DFT results

h-boron nitride [P63/mmc, #194], Sc_B defect by DD-RSH-CAM → zero-phonon line for electron capture in charge state +1 5.70 eV, relaxation energy for electron capture in charge state +1 0.78 eV, average phonon energy for electron capture in charge state +1 119 meV, lower-bound estimate of the Huang–Rhys parameter S for electron trapping in charge state +1 6.6, classical electron capture barrier ΔE_b (initial charge +1) 7.78 eV, emission peak energy for radiative electron capture in charge state +1 4.92 eV